Task: estimate the DFT (PBEsol) result for Ga₃Zn₂Sr [P6/mmm].
Answer: electron-phonon resistivity at 300 K 13.4 micro-ohm cm

Task: estimate the DFT (PBEsol) result for TaMoAs2 [Imm2] (-1% biaxial strain in the (100) plane).
Answer: electron-phonon resistivity at 300 K 24.8 micro-ohm cm

Q: What does DFT (PBEsol) give for MoRu2 [P63/mmc]?
A: The electron-phonon resistivity at 300 K is 15.3 micro-ohm cm.

Task: estimate the DFT (r2SCAN) result for Zr4NiSn [I422] (on the lattice of Zr4NiGe).
Answer: electron-phonon resistivity at 300 K 103.0 micro-ohm cm

Q: What does DFT (PBEsol) give for NiPdScMg [F4̄3m]?
A: The electron-phonon resistivity at 300 K is 10.3 micro-ohm cm.

Q: What does DFT (r2SCAN) give for Zr4RuCu [P4/mmm]?
A: The electron-phonon resistivity at 300 K is 24.5 micro-ohm cm.

Task: estimate the DFT (PBEsol) result for Pt₂YCa [Fm3̄m].
Answer: electron-phonon resistivity at 300 K 6.5 micro-ohm cm

Q: What does DFT (r2SCAN) give for NiRu₅ [P6̄m2]?
A: The electron-phonon resistivity at 300 K is 11.2 micro-ohm cm.

Task: estimate the DFT (r2SCAN) result for TiScB₄ [P6/mmm] (1/1 superlattice) (remark: doubtful: two programs disagree under PBEsol).
Answer: electron-phonon resistivity at 300 K 7.1 micro-ohm cm

Q: What does DFT (PBEsol) give for MoRu3 [Pmmn]?
A: The electron-phonon resistivity at 300 K is 19.9 micro-ohm cm.

Task: estimate the DFT (PBEsol) result for rhombohedral Ni₃Se₂ [R32].
Answer: electron-phonon resistivity at 300 K 14.7 micro-ohm cm

Q: What does DFT (PBEsol) give for HfZrGa2 [Amm2]?
A: The electron-phonon resistivity at 300 K is 24.0 micro-ohm cm.

Task: estimate the DFT (PBEsol) result for Al₄Ga₃Sr₂Si [P4̄m2].
Answer: electron-phonon resistivity at 300 K 23.0 micro-ohm cm

Task: estimate the DFT (PBEsol) result for NiTiSi₂ [P4/nmm].
Answer: electron-phonon resistivity at 300 K 24.6 micro-ohm cm

Task: estimate the DFT (r2SCAN) result for Ir₃VTi₄ [I4/mmm].
Answer: electron-phonon resistivity at 300 K 34.4 micro-ohm cm

Q: What does DFT (PBEsol) give for Al₃Cu₂PtZr₃ [P6̄2m]?
A: The electron-phonon resistivity at 300 K is 54.9 micro-ohm cm.

Q: What does DFT (PBEsol) give for Ta₂SiGe₃ [Cm]?
A: The electron-phonon resistivity at 300 K is 10.5 micro-ohm cm.
Measurements on TaGe1.5Si0.5 (alloy, P6222) find a resistivity of 46 μΩ cm (298 K).

Q: What does DFT (PBEsol) give for Ti₄SiSn [C2/m]?
A: The electron-phonon resistivity at 300 K is 51.9 micro-ohm cm.

Q: What does DFT (r2SCAN) give for ScRhCu4 [F-43m]?
A: The electron-phonon resistivity at 300 K is 24.4 micro-ohm cm.

Task: estimate the DFT (PBEsol) result for Ti2MoC2Si [P63mc].
Answer: electron-phonon resistivity at 300 K 28.5 micro-ohm cm

Task: estimate the DFT (r2SCAN) result for TiPtSi [P63mc] (on the lattice of TiCoSi).
Answer: electron-phonon resistivity at 300 K 37.0 micro-ohm cm

Q: What does DFT (r2SCAN) give for TiWGeSi3 [C2]?
A: The electron-phonon resistivity at 300 K is 34.4 micro-ohm cm.

Q: What does DFT (PBEsol) give for AlMo₂Ti [F4̄3m]?
A: The electron-phonon resistivity at 300 K is 73.2 micro-ohm cm.

Task: estimate the DFT (r2SCAN) result for W₅Nb₃ [C2].
Answer: electron-phonon resistivity at 300 K 4.9 micro-ohm cm

Task: estimate the DFT (r2SCAN) result for Zr2InC [R-3m].
Answer: electron-phonon resistivity at 300 K 15.7 micro-ohm cm

Task: estimate the DFT (r2SCAN) result for AlPt₂ [Fm3̄m].
Answer: electron-phonon resistivity at 300 K 3.0 micro-ohm cm

Q: What does DFT (PBEsol) give for Al₂NiRu [Fm3̄m]?
A: The electron-phonon resistivity at 300 K is 7.1 micro-ohm cm.

Task: estimate the DFT (PBEsol) result for Cu₅Rh [P4/mmm].
Answer: electron-phonon resistivity at 300 K 7.0 micro-ohm cm

Q: What does DFT (r2SCAN) give for GaCuMg₄ [I422]?
A: The electron-phonon resistivity at 300 K is 9.4 micro-ohm cm.

Q: What does DFT (PBEsol) give for Mo₂TiCN₂ [Cm]?
A: The electron-phonon resistivity at 300 K is 22.7 micro-ohm cm.

Q: What does DFT (r2SCAN) give for SnMo₃W₃Ge [R3] (in the unit cell of Nb₃Mo₃SnGe)?
A: The electron-phonon resistivity at 300 K is 23.4 micro-ohm cm.

Q: What does DFT (PBEsol) give for WNbC2 [Amm2]?
A: The electron-phonon resistivity at 300 K is 30.9 micro-ohm cm.